r2SCAN+rVV10 predicts that Au3VSe4 (P-43m) has a computed direct band gap with SOC of 0.96 eV.
DFT-r2SCAN predicts that Ta4Co5As5 (I-4) has a computed direct band gap with SOC of 1.38 eV.
DFT-r2SCAN predicts that Cs4ThMo4O16 (P2/c) has a computed direct band gap with SOC of 4.10 eV.
DFT-r2SCAN gives MgTiPd2Bi2 (I-42d) a computed direct band gap with SOC of 0.18 eV.